Calculated properties

formula & space group & system & theory & remark & result \\
\hline
gas-phase dissociative ionization e⁻ + AlH2(SiMe3) → AlH2 + SiMe3⁺ + 2 e⁻ & - & - & CCSD(T)//ωB97X-D3(BJ) & not checked against measurements & thermodynamic threshold (T = 0 K) 9.21 eV \\
amorphous ternary oxide containing indium and zinc in a mole ratio of 1 to 3 & - & O atom (bonded to 1 In and 3 Zn; 3.96 Å from the defect) at an O vacancy holding two H (charge 0; as two H on metals; the missing O was bonded to 3 In and 1 Zn; nearest metals In at 2.1 Å, Zn at 2.1 Å, In at 2.2 Å, In at 2.6 Å and Zn at 2.9 Å) & r2SCAN & such values missed their lab check; a learned potential made the glass & NQCC C_Q for ¹⁷O -2.47 MHz; quadrupolar asymmetry 0.71 \\
gaseous MoFCl⁻ & - & sextet, anion of: chlorofluoromolybdenum & ωB97M-V//ωB97X-D3(BJ) & - & electronic energy of the S = 3/2 state relative to the S = 5/2 state 0.46 eV \\
O-terminated TiN(111) (1 ML of O on the sites of the next N layer, with H on one third of the O atoms) & - & Si atom (in C7H18NSi, which has no bond to the surface; bonded to N and 3 C) of reacted trimethyl(pyrrolidino)silane (turned into C7H18NSi (with H from the slab, with no bond to the surface)), coverage 1.08 per nm² & r²SCAN on r²SCAN+rVV10 geometries & an idealized termination; other products may be lower; the hole is probably overscreened in this small cell; a charge-transfer final state, so the main line may lie higher & Si Bader charge (core-hole state, incl. hole charge) 1.99 e; gain in QTAIM electron population of the adsorbate due to the core hole (exaggerates the charge transfer) 0.64 \\
Ca/Zr co-substituted wurtzite GaN with cation-site fractions of 8.33% Ca and 8.33% Zr & - & stress-free, one quasi-random Ga40Ca4Zr4N48 cell, single domain & PBEsol & not checked against measurements & C$_{11}$ 281 GPa; C$_{12}$ 127 GPa; C$_{13}$ 104 GPa; C$_{33}$ 280 GPa; C$_{44}$ 74 GPa \\
RuCp2 adsorbed on Si(110), with one H on each top Si atom & - & coverage 0.80 per nm², intact & r²SCAN+rVV10 & - & closest nonbonded H···H contact between adsorbate and surface 2.31 angstrom \\
TaF$_4$ + SiH$_3$ dissociation channel of the isolated Ta(SiH$_3$)F$_4$ molecule & - & - & r²SCAN-D4//ωB97X-D3(BJ) & not checked against measurements & bond dissociation energy D_0 2.22 eV \\
ligand substitution [Co(H$_2$O$_2$)(O$_2$)(H$_2$O)$_4$]⁺ + HO$_2$⁻ → [Co(HO$_2$)(H$_2$O$_2$)(O$_2$)(H$_2$O)$_3$] + H$_2$O in aqueous solution & - & ligand, in any protonation state: peroxide & ωB97M-V/C-PCM//B3LYP-D4 with no outer waters & the same calculation in ωB97M-V/SMD missed its lab check; a ligand is largely a radical, so the oxidation state is only formal & log10 of the complex formation constant at 25 °C 17.3 \\
OH/4H-SiC(0001) (1 OH on every top-layer Si) & - & Si atom (in C3H9Si; bonded to 3 C, and to O of the surface) of the adsorbed product of the step O-H* + SiMe3(NMe2) → O-SiMe3* + HNMe2, coverage 1.02 per nm² & r²SCAN ΔSCF on r²SCAN+rVV10 geometries & not checked against measurements; an idealized termination; the product may have lower forms & Si 2p3/2 XPS chemical shift vs. Si bonded to N and 3 C in gas-phase DMATMS -0.10 eV; initial-state part of the Si 2p3/2 shift (relative to Si bonded to N and 3 C in gaseous SiMe3(NMe2)) 0.89 eV; final-state (screening) part of the Si 2p3/2 shift (relative to Si bonded to N and 3 C in gaseous SiMe3(NMe2)) -0.99 eV \\
α-cristobalite SiO$_2$(101) with a surface NH$_2$ density of 4.9 nm⁻² & - & band of the symmetric C-H stretch of CH3 bonded to N (2 modes per cell) at the reacting site after the step N-H* + Hf(NEtMe)4 → N-Hf(NEtMe)3* + HNEtMe, 1.6 nm² cell & r²SCAN+rVV10 & such values missed their lab check in r2SCAN+rVV10; one of several forms of this termination; the product may have lower forms & intensity-weighted band centre (harmonic) 2926 1/cm; anharmonic wavenumber estimated from a Morse potential 2793 1/cm; harmonic frequency of the deuterated isotopologue (D replacing H) 2102 1/cm \\
baddeleyite-type hafnium oxide & - & V$_{Hf}$, charge +1, spin 1/2, about C1 symmetry, nucleus: O with 3 Hf at 2.04 to 2.10 Å, 2.82 Å from the atom with the most spin & r²SCAN on HSE06 geometries & a lower, rearranged state exists; the state is in doubt; the sign means little, as η is near 1 & e²qQ/h for ¹⁷O 0.96 MHz \\
β-Si3N4 & P63/m & interstitial Si, charge +1, spin 1/2, about S6 symmetry, nucleus: N with 3 Si at 1.75 to 1.77 Å, 2.52 Å from the atom with the most spin, mean of 6 alike & HSE06 & - & atomic p spin population ρ$_p$ (PAW sphere) 0.009 electrons \\
non-polar orthorhombic (Pbcn) HfO2 with Al on 12.5% of the cation sites, Ge on 6.25% of the cation sites and compensating vacancies on 3.12% of the O sites & - & stress-free, one quasi-random Hf26Al4Ge2O62 cell & r2SCAN & not checked against measurements & minimum pseudocubic lattice parameter 4.844 angstrom; pseudocubic lattice parameter b$_{pc}$, with a$_{pc}$ ≤ b$_{pc}$ ≤ c$_{pc}$ 5.146 angstrom; max(a$_{pc}$, b$_{pc}$, c$_{pc}$) 5.645 angstrom \\
gas-phase reaction Al(CH3CH(CH2)CH3)2Cp → Al(CH3CH(CH2)CH3)(CH3CHCH2)Cp + CH3 & - & - & RPBE//PBE0-D3(BJ) & not checked against measurements & ΔH$_{rxn}$ at 298 K 276.0 kJ/mol \\
InGaZnO$_4$ (amorphous, low density, 5.53 g/cm³) & - & metal with a share of the trapped electrons at an O vacancy (charge 0) & LAK on r²SCAN geometries & such values missed their lab check; a learned potential made the glass; some sites may ionize in a larger cell & average magnitude of C_Q(⁶⁷Zn) over 11 such Zn sites 31.4 MHz; ⁶⁷Zn C_Q magnitude (min of 11 Zn sites) 7.9 MHz; unsigned ⁶⁷Zn QCC (C_Q), max. over 11 Zn sites 48.0 MHz; 1σ scatter of absolute ⁶⁷Zn C_Q values over 11 sites occupied by Zn 14.5 MHz; size of the quadrupole coupling C_Q of ⁶⁷Zn (mean over the 5 sites where it's bonded to 2 O) 42.4 MHz; size of the quadrupole coupling C_Q of ⁶⁷Zn (mean over the 6 sites where it's bonded to 3 O) 22.2 MHz \\
Zr & P63/mmc & Ru migration by the interstitial mechanism & RPBE on r²SCAN geometries & not checked against measurements & solution energy at the highest saddle point, relative to bulk Ru 1.10 eV \\
HCN adsorbed on the Al/Co termination of CoAl(110) & - & - & rev-vdW-DF2 & this method missed its lab check on binding energies & harmonic free energy of adsorption at 10 Pa and 200 °C -1.03 eV; harmonic free energy of adsorption at 10 Pa and 300 °C -0.77 eV; harmonic free energy of adsorption at 10 Pa and 400 °C -0.51 eV \\
reaction Ir(acac)3* → Ir(CH3C(O)CC(CH3)O)(acac)2* + H* on Ir(111) precovered with 23.6 B per nm² & - & 1.61 nm² cell, acac: acetylacetonate & rev-vdW-DF2 & this method missed its lab check on clean surfaces' barriers; the search may have missed a lower arrangement of the layer & E$_a$ from the adsorbed reactant 1.53 eV; E$_{TS}$ − E(gas-phase reactant) -0.17 eV \\
Hf(NMe2)4 adsorbed on bare InP(110) & - & coverage 0.68 per nm², intact & r²SCAN+rVV10 & - & Q$_{Bader}$(adsorbate), net 0.13 e; E$_{vac}$(after adsorption) − E$_{vac}$(before adsorption) -0.98 eV \\
amorphous Al$_2$O$_3$ surface bearing 7.2 OH groups per nm² & - & reaction WF6 → WF5* + F*, 1.11 nm² cell, gas at 10 Pa & transition-state theory on rev-vdW-DF2//r²SCAN+rVV10 & this method missed its lab check on sticking probabilities; a higher saddle may lie on the way; includes a surface proton's move; one patch of a glass that a learned potential made; other bonds change too; the product can fall back, so it assumes a further step that takes 1 s; the saddle may be that of another motion; the slab has a lower form & log10 of the net rate per site in s⁻¹ at 150 °C, ignoring competing reactions -0.2; log10 of the net rate per site in s⁻¹ at 250 °C, ignoring competing reactions -2.0; log10 of the net rate per site in s⁻¹ at 350 °C, ignoring competing reactions -3.8; log10 of the net rate per site in s⁻¹ at 450 °C, ignoring competing reactions -5.1 \\
gas-phase reaction SbMe2(SH) → SbMe2 + SH & - & - & a collision-limit estimate on PBE0-D3(BJ) & not checked against measurements & log10(k∞,max/s⁻¹) at 200 °C -12.5; log10(k∞,max/s⁻¹) at 300 °C -7.3; log10(k∞,max/s⁻¹) at 400 °C -3.6 \\
BuSH adsorbed on Ru(0001), with a full layer of H in fcc hollows & - & coverage 0.99 per nm², intact & vdW-DF2 & not checked against measurements & binding energy to the surface (negative if bound) -0.50 eV \\
reactant complex of the gas-phase ligand exchange Ni(CH2CHCH2)Cp + AlH3 → NiH(CH2CHCH2) + AlH2Cp & - & singlet & ωB97X-D3(BJ) & - & d(Al–C) for the bond formed by the reaction 2.77 angstrom; Al-C MBO (bond formed on reaction) 0.30 \\
gaseous GeCl2(NH2)⁻ & - & singlet, anion of: amidodichlorogermanium & ωB97X-D3(BJ) & - & shortest central atom–ligand distance d(Ge–Cl) 2.310 angstrom; center-to-ligand d$_{max}$(Ge–Cl) 2.369 angstrom; Ge–N interatomic distance 1.898 angstrom; θ_Cl-Ge-Cl 97 degrees; smallest ∠(Cl–Ge–N) 93 degrees; widest Cl–Ge–N angle 98 degrees \\
an isolated pair of neutral Mg and Ru atoms & - & lowest electronic state found, relative to the separate atoms & scalar-relativistic MP2 & not checked against measurements & two-body interaction energy at 0.7 Å separation 346.7 eV; two-body interaction energy at 0.8 Å separation 220.5 eV; two-body interaction energy at 0.9 Å separation 141.5 eV; two-body interaction energy at 1 Å separation 90.42 eV; two-body interaction energy at 1.1 Å separation 57.40 eV; two-body interaction energy at 1.2 Å separation 36.57 eV \\
beta-Ga2O3 & C2/m & Cu on Ga's site, octahedral Ga site, neutral, 2 unpaired electrons & HSE06 & - & shortest Cu–O interatomic distance 1.95 angstrom; spring constant for stretching between copper and the closest oxygen atom 5.9 eV/Å²; 2nd to 3rd shortest Cu–O interatomic distance 1.97 angstrom; k$_{stretch}$(Cu–O) for the 2nd–3rd closest O atoms to Cu 5.1 eV/Å²; distance between Cu and its 4th closest O neighbour 1.99 angstrom; spring constant along the line from copper to the 4th closest oxygen atom 4.2 eV/Å² \\
amorphous multicomponent oxide with In, Ga and Zn cations in a mole ratio of 3:1:2 & - & Ga atom (bonded to 4 O; 3.25 Å from the defect) at an O vacancy (charge 0; the missing O was bonded to 1 In, 1 Ga and 2 Zn; nearest metals Ga at 1.7 Å, Zn at 1.8 Å, Zn at 1.9 Å, In at 2.6 Å and Ga at 3.3 Å) & r2SCAN & not checked against measurements; a learned potential made the glass; with the core hole its sign may differ & initial-state contribution to the Ga 1s binding energy shift from the average over Ga atoms in the defect-free film 0.11 eV; Ga 1s BE shift (initial state only, same atom, defective minus pristine) 0.17 eV \\
Mg–S pair (neutral atoms, isolated) & - & lowest electronic state found & scalar-relativistic r²SCAN & - & energy of the highest occupied orbital at an internuclear distance of 0.9 Å -5.75 eV; energy of the highest occupied orbital at an internuclear distance of 1 Å -5.62 eV; energy of the highest occupied orbital at an internuclear distance of 1.1 Å -5.58 eV; energy of the highest occupied orbital at an internuclear distance of 1.2 Å -5.62 eV; energy of the highest occupied orbital at an internuclear distance of 1.3 Å -5.73 eV; energy of the highest occupied orbital at an internuclear distance of 1.4 Å -5.88 eV \\
gallium arsenide & F$\bar{4}$3m & periodically ordered alloy containing 1 C_As per 8 As lattice sites, neutral Ga8As7C cell of symmetry F-43m, in tension along [111], other stresses relaxed & RPBE & - & true tensile stress at 1% strain 1.01 GPa; true tensile stress at 2.5% strain 2.48 GPa; true tensile stress at 5% strain 4.74 GPa; true tensile stress at 7.5% strain 6.71 GPa; true tensile stress at 10% strain 8.24 GPa; true tensile stress at 12.5% strain 8.68 GPa \\
reaction SiOCH(CH2N(CH3)2)(CH3)* → dmap* + Si* on Cu(111) & - & dmap: 1-dimethylamino-2-propoxide & rev-vdW-DF2 & this method missed its lab check & E$_a$ from the adsorbed reactant 1.15 eV \\
Si(OSiH$_3$)$_2$F-OSiH$_3$ (SiO$_2$ cluster model) + F⁻ at TS1 of aqueous Si-O bond cleavage & - & 3 further explicit waters, etchant at 1 mol/L, associative path; at this point: Si-F forms & ωB97M-V/SMD//B3LYP-D4 & - & WBI of the Si–O bond to the leaving group 0.74; IAO-derived charge of the silicon center 1.97 e; intrinsic atomic orbital (IAO) charge of the departing oxygen -1.01 e; Si-F WBO (bond being formed) 0.14 \\
W(110) (clean surface) & - & reaction HfI4 → HfI3* + I* at a full inhibitor layer of trimethoxy(propyl)silane (bound by Si(nPr)(OMe)3 → SiC5H13O2* + CH2O* + ½ H2; 2.0 per nm²), 1.48 nm² cell & r²SCAN+rVV10 & not checked against measurements; from a constrained structure, not a true saddle; the inhibitors move aside, over an unknown barrier & TS energy relative to separated reactants -0.59 eV; ΔE‡ (from the adsorbed state) 0.13 eV; E$_{TS}$(inhibited) − E$_{TS}$(uninhibited), each at its best site 4.60 eV \\